First-principles data

* Ga8 S1 Se4 Te3 (space group Pm, #6), neutral missing Te atom (site 3 of 3), 32-atom host supercell, chemical potentials taken from the elemental phases: PET-OMAD-S+D3(BJ) (machine-learned potential) E_form 2.3 eV
* Zr2Ir3PtSi4 (space group C222), Ti substituting for Zr, 1 in 6: DFT (r2SCAN) ΔE_sub 1.2 eV
* O6 Sn1 Sr1 Te1 (space group P312, #149): DFT-PBEsol Debye characteristic temperature from elastic data 392.5 K
* Nb5Si3 (space group P63/mcm), Co substituting for Si, 1 in 12: hybrid DFT (HSE06) ΔE_sub 2.4 eV